Computed values

1. NbCoPb [F-43m]: DFT (PBEsol) conduction-band effective mass 1.33 m₀